First-principles data

Compound; System; Functional; Result
antipolar orthorhombic (Pbca) Hf0.5Zr0.5O2 with Zn on 3.12% of the cation sites and compensating vacancies on 1.56% of the O sites; clamped to the polar phase's (111) plane at +2% biaxial strain, in its own lowest orientation, one quasi-random Zr16Hf15ZnO63 cell; r2SCAN+rVV10; "effective coordination number of Zn 5.8; mean bond length of Zn 2.163 Å; effective coordination number of Hf 6.7; mean bond length of Hf 2.142 Å; effective coordination number of Zr 6.7; mean bond length of Zr 2.163 Å"
anion-site S-doped (8.33%) layered hexagonal Zn0.67Mg0.33O, constrained flat; relaxed lattice parameters and positions (zero stress), one Zn32Mg16O44S4 SQS, no configurational averaging; r2SCAN+rVV10; "effective coordination number of Zn 4.1; mean bond length of Zn 2.039 Å; effective coordination number of Mg 4.6; mean bond length of Mg 2.034 Å; effective coordination number of S 4.9; mean bond length of S 2.278 Å"